Calculated properties

Tl2Cu2GeTe4 [Fmm2], neutral Ge-on-Tl antisite, 36-atom cell, from the pure elements | LDA (remark: doubtful: it includes the strain energy of another functional's geometry) | defect formation energy 1.18 eV
(101) LaCoSb2 surface [No. 129], 4.0 Å film | PBEsol+DMFT | max. long-lived d moment (PM state) 0.506 μB | largest unscreened (instantaneous) d-shell local moment 1.498 μB | quasiparticle mass enhancement 1/Z 1.546
Zn7S3Te2Se2 [No. 44] | r2SCAN | density 5.026 g/cm³ | avg. NN distance r_NN 2.409 Å | a-axis length 4.018 Å | b 28.30 Å | lattice parameter c 5.620 Å | average nearest-neighbor distance around Te (CN = 4) 2.597 Å
La4RuZn2 [C2/m] | HSE06 | density of states within about 0.4 eV of the Fermi energy 0.688 states/eV per atom
IrBiP [P21/c], (001) surface, 5.9 Å film | r2SCAN | avg. NN distance r_NN 2.393 Å | distance between the top and bottom atomic planes of the slab 4.466 Å | min. internuclear distance 2.207 Å
TiTaAlC [No. 187] | r2SCAN | density of states within about 0.4 eV of the Fermi energy 0.321 states/eV per atom
Ba3RaF8 [No. 221] | r2SCAN | average electron effective mass 0.50 m_0
(110) MgZr2Rh surface [No. 99], 6.8 Å film | PBEsol | surface energy γ 1.70 J/m2